First-principles data

DFT-PBEsol predicts that N diffusion along the coincidence interface between Cu (111) and Ti (0001) (4:3 surface unit cells, twist angle 30°, in-plane strain in Ti of -0.6% and -0.6%) (remark: the same calculation in r2SCAN missed its lab check; an idealized interface; metastable, as the host can rebuild around the defect) has an energy of the substitutional N above the most stable state of N there of 0.90 eV.
RPBE on r²SCAN+rVV10 geometries gives FE Hf$_{0.5}$Zr$_{0.5}$O$_{2}$(111) (Pca2_1) between (111)-oriented rhodium plates with no voltage across them (6 cation planes thick, ordered alloy, fcc Rh strained to fit the film, abrupt single-domain model, polarization counted from cubic fluorite, with 1/2 O added for each outermost cation at its top interface) (remark: not checked against measurements; such voltages were far off in lab checks, mostly with the wrong sign) a built-in voltage (top electron barrier minus bottom, at zero displacement field) of 0.45 V.
PBEsol on rescaled r²SCAN geometries (VASP) predicts that Te_Ge at the (111) extrinsic stacking fault in Ge (space group Fd$\bar{3}$m, cubic) (in the q = 0 charge state) (remark: not checked against measurements; the reference site may not be converged; a lower structure may be missing) has a segregation energy (on the site nearest the fault plane, negative if bound) of -0.155 eV and a segregation energy (on the site near the fault that is lowest in r2SCAN, but not in this method, negative if bound) of -0.151 eV.
HSE06 on r²SCAN geometries predicts that an O atom (bonded to 1 In, 2 Ga and 1 Zn; 3.04 Å from the defect) at an O vacancy holding one H (charge +1; as H on metal; the missing O was bonded to 1 In, 1 Ga and 2 Zn; nearest metals Zn at 1.9 Å, Zn at 2.0 Å, Ga at 2.1 Å, In at 2.4 Å and In at 3.3 Å) in a-InGaZnO (In:Ga:Zn = 2:3:1) (remark: such values missed their lab check; a learned potential made the glass) has a quadrupole coupling C_Q of ¹⁷O of 2.79 MHz.